First-principles data

HSE06 on r2SCAN geometries predicts that an O atom (bonded to 2 In and 1 Ga; 3.55 Å from the defect) at interstitial H (charge +1; as a hydroxyl; nearest metals Zn at 2.4 Å, In at 2.6 Å, In at 2.7 Å, In at 2.8 Å and In at 2.8 Å) in amorphous InGaZnO4 cooled from the melt at 3 K/ps (remark: such values missed their lab check; a learned potential made the glass) has a ¹⁷O QCC (C_Q) of 6.05 MHz.